DFT results

At the DFT-HSE06 level, K₂AuCoO₄ (#6) shows a calculated Eg of 3.97 eV.
At the DFT (LDA) level, BaSrBiAsO₆ (#146) shows an average volume per atom of 13.7 Å³/atom.
According to DFT (LDA), Ca₄BiTe₂Br (#139) (at 1 GPa) (remark: without LO-TO splitting) has a highest-frequency Γ mode without LO–TO splitting of 197 cm-1.
According to AM05, PbB₂ZrSO₅ (#1) (remark: doubtful: it includes the strain energy of another functional's geometry) has a ΔH_mix relative to PbB₂ZrO₆ (R3̄) and PbB₂ZrS₆ (R3̄) of 0.255 meV per atom.
At the r²SCAN-L level, Ti₅VC₆ (#164) (remark: doubtful: it includes the strain energy of another functional's geometry) shows an E_f of -0.94 eV/atom.
According to DFT-PBEsol, RbLi2H3 (Immm) (remark: without LO-TO splitting) has a highest-frequency Γ mode without LO–TO splitting of 976 cm-1.
At the r²SCAN0+SOC level, Cs₂SrSe₂O₈ (#166) shows a calculated Eg of 7.59 eV.
At the GAM level, HfTiFe4 (F-43m) (remark: doubtful) shows an E_f of -0.15 eV/atom.
At the M11 level, ordered RbNa₀.₅Li₀.₅Se (#115) (keeping the Cs₂NaLiSe₂ lattice) shows a calculated min. direct gap of 7.052 eV.
According to DFT-HSE06, MnZnTe₂ (#115) has a magnetic moment per atom of 0.00 μ_B/atom.
According to DFT-HSE06, InFeB2O6 (R-3) (+1% uniaxial strain along [11-20]) (remark: not the ground state) has a calculated Eg of 3.52 eV.
At the DFT-r2SCAN level, Ti2CrN (R-3m) (on the lattice of Zr2CrN) shows a nearest-neighbor distance averaged over all atoms of 2.421 angstrom and a mean bond length between the Ti site and its 3 nearest neighbours of 2.153 angstrom.
According to r²SCAN+rVV10, NbNi2 (Fd-3m) has an average volume per atom of 12.6 Å³/atom.
At the PBE0 level, 3R-molybdenum disulfide (#160) (+2% strain along [11̄00], no Poisson relaxation) shows a calculated Eg of 2.06 eV.
According to DFT-r2SCAN, K₂CoF₂Br₂ (#12) (under biaxial strain of -1% in the (001) plane) has a magnetic moment per atom of 0.43 μ_B/atom.
According to DFT-HSE06, CsKCd₂SPo₂ (#8) (under biaxial strain of +3.6% in the (001) plane) has a maximum first-shell bond length around sulfur of 2.542 angstrom and a perpendicular strain ε⊥ along the (001) normal of -3.238 %.
At the PET-OMAD-S+D3(BJ) (machine-learned potential) level, SnPbSi₂O₈ (#10) shows a compression modulus of 226 GPa.
At the DFT-r2SCAN level, Rb₂TlNO₄ (#44) shows an electron effective mass of 0.87 m₀.
According to DFT-PBEsol, ordered Mg₀.₅Zn₀.₅Ga₂O₄ (#160) has a static dielectric constant of 11.1.
At the MACE-MPA-0 (machine-learned potential) level, V₅Ge (#65) (at 10 GPa) shows an average volume per atom of 12.7 Å³/atom.
According to PET-OMAD-S (machine-learned potential), Al₅N₃P₂ (#166) has a compression modulus of 171 GPa.
At the DFT-HSE06 level, RbLiCd₃O₄ (#8) ([010] axis strained uniaxially by -0.5%) shows a calculated Eg of 2.09 eV.
According to DFT-r2SCAN, MgO2 (Pa-3) (remark: without LO-TO splitting) has a highest-frequency Γ mode without LO–TO splitting of 910 cm-1.
At the DFT-HSE06 level, V2Al3 (P4/m) shows an average volume per atom of 14.1 Å³/atom.
At the DFT-r2SCAN level, FrYTe₂ (#194) shows a lowest ω_opt(Γ) (< 0 if imaginary) of 28.11 cm-1, a mean electronic dielectric constant ε∞ of 5.898, a directionally averaged long-wavelength refractive index of 2.429 and an optical birefringence (extraordinary minus ordinary) of -0.189.
According to r²SCAN+D3(BJ), TaW₃Se₇Te (#156) has a ρ_calc of 9.125 g cm⁻³, a nearest-neighbor distance averaged over all atoms of 2.561 angstrom, an a-axis lattice constant of 3.364 angstrom, a unit cell dimension c of 26.23 angstrom and a mean bond length between the Ta site and its 6 nearest neighbours of 2.572 angstrom.
At the DFT-PBEsol level, ordered Cd₀.₈Mg₀.₂Se (#166) shows a N(E) within ~0.2 eV of EF of 0.203 states/eV per atom, a Voigt–Reuss–Hill shear modulus of 33.44 GPa, a Young's modulus (Voigt–Reuss–Hill average) of 86.52 GPa, an elastic constant C11 of 113.1 GPa, an elastic constant C12 of 46.34 GPa and an elastic constant C13 of 50.13 GPa.
At the BLYP level, Y3AlN (Pm-3m) (+1.6% biaxial strain in the (111) plane) shows a N(E) within ~0.2 eV of EF of 0.438 states/eV per atom, an elastic strain energy of 6.254 meV per atom and a half-trace of the in-plane stress tensor (compression negative) of 2.653 GPa.
According to PET-OMat-S (machine-learned potential), ordered MgTe₀.₅Se₀.₅ (#26) has a mean κ_lat (T = 300 K) of 8.395 W/(m·K) and a mean phonon thermal conductivity κph at room temperature, excluding phonon-isotope scattering of 8.745 W/(m·K).
According to PBE0, W₂SO₅ (#99) (under biaxial strain of +1% in the (110) plane) has a calculated Eg of 2.35 eV.
At the DFT-r2SCAN level, ordered Sn₀.₂₅Si₀.₂₅Ge₀.₅ (#6) shows an average volume per atom of 25.0 Å³/atom.
At the DFT-PBEsol level, Ba₃O₂Se (#164) shows a Debye temperature from elastic constants of 250.0 K.